Calculated properties

Calculations on a sheet of HfZrS2Se2 with WC yield a computed lowest direct bandgap of 0.683 eV.